the gas-phase reaction [SiCl2]2 → 2 SiCl2 was studied in ωB97M-V//PBE0-D3(BJ) (remark: not checked against measurements), where its dissociation enthalpy at 298 K equals 76.1 kJ mol⁻¹, its Gibbs free energy of reaction at 298 K and 1 bar equals 30 kJ mol⁻¹, its Gibbs free energy of reaction at 500 K and 1 bar equals -3 kJ mol⁻¹ and its Gibbs free energy of reaction at 700 K and 1 bar equals -36 kJ mol⁻¹. Within CCSD(T)//PBE0-D3(BJ), the gas-phase reaction [BCl2(SH)]2 → 2 BCl2(SH) (remark: not checked against measurements) is found to have a dissociation enthalpy at 298 K of -2.6 kJ mol⁻¹. Within optB88-vdW//PBE0-D3(BJ), the gas-phase reaction Cu3Cl3 → 3 CuCl (remark: not checked against measurements) is found to have an enthalpy of dissociation at 298 K of 526.2 kJ mol⁻¹. Within r²SCAN-D4//PBE0-D3(BJ), the gas-phase reaction [Ti(OEt)4]2 → 2 Ti(OEt)4 (remark: not checked against measurements) is found to have a dissociation enthalpy at 298 K of 108.8 kJ mol⁻¹. the gas-phase reaction [Ga(iBu)3]2 → 2 Ga(iBu)3 was studied in ωB97M(2)//PBE0-D3(BJ) (remark: the dimer is a loose pair), where its dissociation enthalpy at 298 K equals 27.5 kJ mol⁻¹. the gas-phase reaction [Bi(OH)3]2 → 2 Bi(OH)3 was studied in r²SCAN-D4//PBE0-D3(BJ) (remark: not checked against measurements), where its dissociation enthalpy at 298 K equals 88.0 kJ mol⁻¹. Within PBE0-D3(BJ), the gas-phase reaction [ZrPh4]2 → 2 ZrPh4 (remark: not checked against measurements) is found to have a dissociation enthalpy at 298 K of 89.1 kJ mol⁻¹ and an entropy change of the reaction at 298 K and 1 bar of 269 J/(mol K). Within PBE0-D3(BJ), the gas-phase reaction [YF3]2 → 2 YF3 (remark: not checked against measurements) is found to have a dissociation enthalpy at 298 K of 244.6 kJ mol⁻¹ and an entropy change of the reaction at 298 K and 1 bar of 171 J/(mol K). the gas-phase reaction [ZnHI]2 → 2 ZnHI was studied in PBE0-D3(BJ) (remark: not checked against measurements), where its dissociation enthalpy at 298 K equals 67.9 kJ mol⁻¹ and its entropy change of the reaction at 298 K and 1 bar equals 133 J/(mol K). the gas-phase reaction [SrEt2]2 → 2 SrEt2 was studied in ωB97M(2)//PBE0-D3(BJ) (remark: not checked against measurements), where its dissociation enthalpy at 298 K equals 243.7 kJ mol⁻¹. the gas-phase reaction [Ba(NEtMe)2]2 → 2 Ba(NEtMe)2 was studied in ωB97M(2)//PBE0-D3(BJ) (remark: not checked against measurements), where its dissociation enthalpy at 298 K equals 218.5 kJ mol⁻¹. Within PBE0-D3(BJ), the gas-phase reaction [Ge(NEtMe)2]2 → 2 Ge(NEtMe)2 (remark: not checked against measurements) is found to have a dissociation enthalpy at 298 K of 71.3 kJ mol⁻¹ and an entropy change of the reaction at 298 K and 1 bar of 206 J/(mol K).